Simulation summary

crystal; case; functional; remark; activation energy from the initial state [eV]
amorphous SiO2 (4.1 F nm⁻²); "etch step (*O)2SiF2 + F(g) → (*O)SiF3 + *O• (F• breaking the Si-O back bond, from the Si side; once the site has reacted with 1 HF), at a site where one Si atom starts bonded to F at 1.56, F at 1.57, O at 1.60, O at 1.60 Å, 1.45 nm² cell"; r²SCAN+rVV10; "this method missed its lab check on barriers; no saddle was found; one patch of a glass that a learned potential made; one site of one small amorphous model; semilocal DFT tends to lower or remove radicals' barriers; the barrier from the intact adsorbed state is unknown; the surface is metastable, as it has a lower form"; 0.00